Computed values

Compound, Symmetry, System, Method, Remark, Result
Zr8C4O3, C2/m, "neutral Zr monovacancy (next to 3 C and 2 O), 30-site supercell", r2SCAN meta-GGA, -, average outward displacement of the defect's nearest neighbors 0.080 Å; maximum displacement of a host atom from its unrelaxed position 0.091 Å
argyrodite Li6PO5Br, -, "neutral Br monovacancy, 52-site supercell", r2SCAN meta-GGA, -, average outward displacement of the defect's nearest neighbors -0.008 Å; maximum displacement of a host atom from its unrelaxed position 0.009 Å
InGa6P7, R3m, "neutral Ga vacancy (site 6 of 6), 42-atom cell", r2SCAN meta-GGA, -, average outward displacement of the defect's nearest neighbors -0.069 Å; maximum displacement of a host atom from its unrelaxed position 0.097 Å
TaNb7P8, Amm2, "neutral Nb vacancy (site 4 of 5), 32-atom cell", r2SCAN meta-GGA, -, average outward displacement of the defect's nearest neighbors -0.013 Å; maximum displacement of a host atom from its unrelaxed position 0.064 Å
GeSiC, P-3m1, "neutral Si-on-C antisite, 24-atom cell", r2SCAN meta-GGA, doubtful: the result may have an error that comes from the set-up or the analysis, average outward displacement of the defect's nearest neighbors 0.286 Å
BiGa3Pt4Sr2, C222, "neutral Sr monovacancy, 30-site supercell", r2SCAN meta-GGA, -, average outward displacement of the defect's nearest neighbors -0.020 Å; maximum displacement of a host atom from its unrelaxed position 0.179 Å
Ga2PSb, P1, "neutral Ga monovacancy (site 3 of 4), 32-site supercell", r2SCAN meta-GGA, -, average outward displacement of the defect's nearest neighbors -0.294 Å; maximum displacement of a host atom from its unrelaxed position 0.435 Å
Mo2Nb5Ti5, C2/m, "neutral Ti monovacancy (next to 3 Mo, 8 Nb and 3 Ti), 36-site supercell", r2SCAN meta-GGA, -, average outward displacement of the defect's nearest neighbors -0.059 Å; maximum displacement of a host atom from its unrelaxed position 0.442 Å
BaAl2Se2Te2, Cccm, "neutral Se vacancy, 28-atom cell", HSE06 hybrid DFT, -, average outward displacement of the defect's nearest neighbors -0.158 Å; maximum displacement of a host atom from its unrelaxed position 0.558 Å
GaFe6Ge, P-6m2, "neutral Fe monovacancy (site 2 of 2), 24-site supercell", DFT (PBEsol), -, average outward displacement of the defect's nearest neighbors -0.024 Å; maximum displacement of a host atom from its unrelaxed position 0.059 Å
Ni2TiHfGe4, P4mm, "neutral Hf-on-Ni antisite defect, 32-site supercell", r2SCAN meta-GGA, -, average outward displacement of the defect's nearest neighbors 0.096 Å; maximum displacement of a host atom from its unrelaxed position 0.250 Å
PtTi6Te2, P-62m, "neutral Te monovacancy, 27-site supercell", r2SCAN meta-GGA, -, average outward displacement of the defect's nearest neighbors -0.019 Å; maximum displacement of a host atom from its unrelaxed position 0.166 Å
RbC3O3, C2/m, "neutral O monovacancy (site 2 of 2), 28-site supercell", r2SCAN meta-GGA, -, average outward displacement of the defect's nearest neighbors -0.004 Å; maximum displacement of a host atom from its unrelaxed position 0.395 Å
SnCd2O4, C2/m, "neutral Cd monovacancy, 28-site supercell", DFT (PBEsol), -, average outward displacement of the defect's nearest neighbors 0.198 Å; maximum displacement of a host atom from its unrelaxed position 0.632 Å
MnRu2As, Fm-3m, "neutral Ru-on-Mn antisite, 32-atom cell", r2SCAN meta-GGA, -, average outward displacement of the defect's nearest neighbors -0.024 Å; maximum displacement of a host atom from its unrelaxed position 0.024 Å
InCu6Ag, P-6m2, "neutral Cu monovacancy (site 2 of 2), 24-site supercell", r2SCAN meta-GGA, -, average outward displacement of the defect's nearest neighbors -0.008 Å; maximum displacement of a host atom from its unrelaxed position 0.189 Å